MACE-MPA-0 (machine-learned potential) gives orthorhombic Ca2GeP2 in Cmc21 (remark: without LO-TO splitting) a highest optical phonon frequency at Γ of 279 1/cm. SevenNet-0 (machine-learned potential) predicts that Y3NiIn3Sn2 in P-62m (remark: without LO-TO splitting) has a highest optical phonon frequency at Γ of 133 1/cm. rVV10 gives orthorhombic MoSeTe in Pnnm (remark: without LO-TO splitting) a highest optical phonon frequency at Γ of 303 1/cm. SevenNet-l3i5 (machine-learned potential) gives orthorhombic K3H2F in Immm (remark: without LO-TO splitting) a highest optical phonon frequency at Γ of 704 1/cm. GGA-PBEsol predicts that ThPtIn in P-62m (remark: without LO-TO splitting) has a highest optical phonon frequency at Γ of 170 1/cm. SevenNet-0 (machine-learned potential) gives SrMg2CrN4 in Pmn21 (remark: without LO-TO splitting) a highest optical phonon frequency at Γ of 827 1/cm. PET-OMAD-S (machine-learned potential) gives rhombohedral Ti2Au2C in R-3m (remark: without LO-TO splitting) a highest optical phonon frequency at Γ of 661 1/cm. GGA-PBEsol predicts that tetragonal Ti2TaBi in P4/mmm (remark: without LO-TO splitting) has a highest optical phonon frequency at Γ of 238 1/cm. PET-OMat-S (machine-learned potential) predicts that tetragonal AgIn2Sn2 in I4mm (remark: without LO-TO splitting) has a highest optical phonon frequency at Γ of 97 1/cm. PET-OMAD-S (machine-learned potential) predicts that monoclinic Pb5SSe3Te in Cm (remark: without LO-TO splitting) has a highest optical phonon frequency at Γ of 171 1/cm. GGA-PBEsol predicts that monoclinic Sr2N2Cl in C2/c (remark: without LO-TO splitting) has a highest optical phonon frequency at Γ of 1292 1/cm. GGA-PBEsol gives tetragonal Ti4MnCo5 in P4/mmm (remark: without LO-TO splitting) a highest optical phonon frequency at Γ of 329 1/cm. PET-OMAD-S (machine-learned potential) gives Ti3Mo in Imma (remark: without LO-TO splitting) a highest optical phonon frequency at Γ of 259 1/cm. GGA-PBEsol gives tetragonal MgLaIrGe2 in I-4m2 (remark: without LO-TO splitting) a highest optical phonon frequency at Γ of 311 1/cm. EAM (force field) predicts that tetragonal Ti2TaMo3 in P4mm (remark: without LO-TO splitting) has a highest optical phonon frequency at Γ of 261 1/cm. GGA-PBEsol predicts that tetragonal TaNb2Al in P4/mmm (remark: without LO-TO splitting) has a highest optical phonon frequency at Γ of 308 1/cm. GGA-PBEsol gives tetragonal BaCo2Si2 in I4/mmm (remark: without LO-TO splitting) a highest optical phonon frequency at Γ of 407 1/cm. r²SCAN gives monoclinic CsKO in C2/m (remark: doubtful: it relaxed to a cell whose proportions differ from the given one's by over 8%; without LO-TO splitting) a highest optical phonon frequency at Γ of 300 1/cm. GGA-PBEsol gives orthorhombic NbSiC2 in Pmn21 (remark: without LO-TO splitting) a highest optical phonon frequency at Γ of 748 1/cm. GGA-PBEsol predicts that tetragonal AuAlS2 in P42/m (remark: without LO-TO splitting) has a highest optical phonon frequency at Γ of 495 1/cm. MACE-MPA-0 (machine-learned potential) gives cubic NbWMo2 in F-43m (remark: without LO-TO splitting) a highest optical phonon frequency at Γ of 238 1/cm. SevenNet-l3i5 (machine-learned potential) gives rhombohedral TiV2NiSi2 in R-3m (remark: without LO-TO splitting) a highest optical phonon frequency at Γ of 375 1/cm. GGA-PBEsol predicts that monoclinic Hf2V2C3 in C2/m (remark: without LO-TO splitting) has a highest optical phonon frequency at Γ of 720 1/cm. DFT-LDA predicts that Pd2Au3In8 in Cmmm (remark: without LO-TO splitting) has a highest optical phonon frequency at Γ of 190 1/cm.